Simulation summary

1. amorphous Al2O3 with 7.2 OH per nm², MoO2Cl2 adsorbed on a full inhibitor layer of hexafluoroacetylacetone (enol) (bound by Hhfac + OH* → C5HO2F6* + H2O; 2.7 per nm²), less one molecule per cell,, 1.11 nm² cell: optB88-vdW//r2SCAN+rVV10 (remark: not checked against measurements; one patch of a glass that a learned potential made; the slab has a lower form) molecular adsorption energy (negative if bound) -0.77 eV
2. amorphous SiO<sub>2</sub> with 4.1 OH/nm², tricarbonyl(trimethylenemethane)ruthenium adsorbed on a full inhibitor layer of 2,2,6,6-tetramethyl-3,5-heptanedione (enol) (bound by Hthd + OH* → C11H19O2* + H2O; 1.4 per nm²), less one molecule per cell,, supercell area of 1.45 nm²: ωB97M-V//r2SCAN+rVV10 (remark: not checked against measurements; one patch of a glass that a learned potential made; the slab has a lower form) molecular adsorption energy (negative if bound) -0.88 eV